DFT results

When magnesium selenate in Cmcm is calculated with r2SCAN+rVV10, the volume is 11.9 Å³/atom.
When SrMg2Pd2 in P4/nmm is calculated with r²SCAN, the volume is 22.2 Å³/atom.
We ran r2SCAN+rVV10 on Tl2SiP2 in Ibam and found that its formation energy is -0.02 eV/atom.
We ran r²SCAN on BiAsO4 in I41/amd and found that its formation energy is -1.41 eV/atom. As measured, BiAsO4 (phase not stated) has a formation enthalpy of -795.21 kJ/mol (298.15 K).